Simulation summary

DFT-PBEsol run on barium oxide BaO3 in Aea2 finished: cell volume per atom = 16.3 Å3/atom
vdW-DF3-opt2 run on Y-Au-Pd compound Y2AuPd in Fm-3m finished: cell volume per atom = 21.9 Å3/atom
DFT-r2SCAN run on AlInGaBAs4 in Pm (remark: doubtful) finished: harmonic average of the effective mass of holes over crystal directions = 0.149 mₑ
DFT-HSE06 run on Pb3ZnSTe2Se in Pm, -2.4% uniaxial strain parallel to [001] finished: lattice constant a = 7.649 Å, b-axis length = 4.400 Å, lattice constant c = 7.560 Å, theoretical density = 7.024 g cm⁻³, mean nearest-neighbour (NN) spacing = 2.700 Å, shortest bond length from S to its first coordination sphere = 2.750 Å
DFT-r2SCAN run on lanthanum yttrium germanide LaYGe2 in Amm2 finished: electron-phonon interaction constant lambda = 0.462, electron MFP at 300 K = 4.159 nm
DFT-HSE06 run on strontium selenide SrSe2 in C2/c finished: theoretical energy band gap = 1.49 eV
DFT (LDA) run on CaAl3 in Fm-3m, on the lattice of CaMg3 (remark: doubtful) finished: DOS within ~0.2 eV of EF = 0.667 states/eV per atom, mean Fermi velocity ⟨vF⟩ = 7.725 10⁵ m/s
PET-OMat-S (machine-learned potential) run on Ca-Cd-Ni compound Ca2CdNi2 in Immm finished: lowest optical-branch frequency at the BZ center (negative for an imaginary mode) = 99.12 cm^-1
DFT-r2SCAN run on Fr2AsCl5 in I4mm finished: lowest optical-branch frequency at the BZ center (negative for an imaginary mode) = 29.68 cm^-1, mean electronic dielectric constant ε∞ = 2.776, n∞ (orientational average) = 1.666
DFT-r2SCAN run on Lu2C3N6 in R32 finished: static k value = 8.5
SevenNet-l3i5 (machine-learned potential) run on Sr2MnO4 in I4/mmm, +2.4% biaxial strain in the (100) plane, other dimensions held (remark: not the ground state; without LO-TO splitting) finished: highest Γ-point phonon frequency = 461 cm^-1
vdW-DF3-opt1 run on Pd-Cd-Cu compound Pd2Cd5Cu in Cmmm finished: ΔEf = -0.19 eV atom⁻¹
HSE06+D3 run on HgF (mercurous fluoride) in I4/mmm, at p = 8 GPa finished: theoretical minimum direct band gap = 3.565 eV
HSE12+SOC run on Ta-Nb-Mo compound TaNb2Mo5 in I4/mmm, (001) biaxial strain, ε = -1% finished: theoretical energy band gap = 0.00 eV
DFT-r2SCAN run on Mg-Zr-Co compound MgZrCo in Cmcm finished: cell volume per atom = 18.4 Å3/atom
EAM (force field) run on Ni-Cu-Ag compound NiCuAg3 in Cm finished: compression modulus = 117 GPa
DFT-PBEsol run on Nb-Co-Rh compound Nb10CoRh in C2/m, (100) biaxial strain, ε = -1.5% (remark: without LO-TO splitting) finished: highest Γ-point phonon frequency = 258 cm^-1
r²SCAN+rVV10 run on CdZnGeO4 in Pmc21 finished: effective mass of electrons = 0.18 mₑ
r²SCAN+D3(BJ)-ATM run on In4GaP5 in I-4 (remark: doubtful) finished: mean electronic dielectric constant ε∞ = 9.597, n∞ (orientational average) = 3.098
DFT (LDA) run on Ti-Co-Ni-Al compound Ti2Co3NiAl6 in I4mm (remark: doubtful: it includes the strain energy of another functional's geometry) finished: ΔEf = -0.59 eV atom⁻¹
DFT-r2SCAN run on In2Se in P-3m1, -1.5% biaxial strain in the (11-20) plane, other dimensions held finished: mean nearest-neighbour (NN) spacing = 2.908 Å, shortest bond length from In to its first coordination sphere = 2.908 Å, longest center-to-vertex distance in the In coordination polyhedron = 3.124 Å
DFT-PBEsol run on Pd5AuIn2 in I4/mmm finished: VRH shear modulus G = 53.41 GPa, Young's modulus (Voigt–Reuss–Hill average) = 145.0 GPa, elastic stiffness coefficient c11 = 245.0 GPa, elastic stiffness coefficient c12 = 108.5 GPa, elastic stiffness coefficient c13 = 153.2 GPa, elastic stiffness coefficient c33 = 207.3 GPa
GW (G0W0 from PBE) run on CsCl-type VRu, (110) biaxial strain, ε = +3% finished: theoretical energy band gap = 0.00 eV; vs lab value: unstrained VRu (CsCl type, Pm-3m): band gap 0 eV (a metal, no gap)
DFT-r2SCAN run on strontium zinc fluoride SrZn2F6 in C2/m, (001) biaxial strain, ε = -2.4% finished: cell volume per atom = 14.3 Å3/atom